Simulation summary

With GGA-PBEsol, we obtain for Cd4SSe2Te [Pm] (+2% (001) biaxial strain) (remark: doubtful: the gap is so narrow that the bands may be inverted) an electron effective mass of 0.05 mₑ. Calculations on TiSiC2 [P3m1] with GGA-PBE yield an electron effective mass of 0.68 mₑ. With mBJ, we obtain for GeTiO3 [P4mm] (remark: doubtful) an electron effective mass of 1.47 mₑ. With GGA-PBE, we obtain for BeSc2P2S [P-6m2] (at 3 GPa) (remark: doubtful: the gap is so narrow that the bands may be inverted) an electron effective mass of 0.56 mₑ. With DFT-LDA, we obtain for GaSc3O6 [R3] (keeping the In3GaO6 lattice) an electron effective mass of 1.65 mₑ. With GGA-PBE, we obtain for Cr2FeKO8 [C2/m] (+2% biaxial strain parallel to (001), zero out-of-plane strain) (remark: doubtful) an electron effective mass of 1.19 mₑ. With PBE+D3, we obtain for GeSi4C7 [P-6] (+2.25% shear deformation between [11-20] and [1-100]) (remark: doubtful: the gap is so narrow that the bands may be inverted) an electron effective mass of 0.07 mₑ. With GGA-PBEsol, we obtain for GaSc2Y2N5 [R3m] (-1% (0001) biaxial strain) an electron effective mass of 0.26 mₑ. With GGA-PBE, we obtain for Li2TaNbO6 [P4/m] an electron effective mass of 0.46 mₑ. With GGA-PBE, we obtain for MgCdC2S6 [R-3] (+0.5% (0001) biaxial strain) an electron effective mass of 0.51 mₑ. Calculations on LuSBr [Pmmn] with GGA-PBE yield an electron effective mass of 0.60 mₑ. Calculations on Hf2CaSrO6 [P4/mmm] (keeping the SrCaTi2O6 lattice) with PW91 yield an electron effective mass of 0.41 mₑ.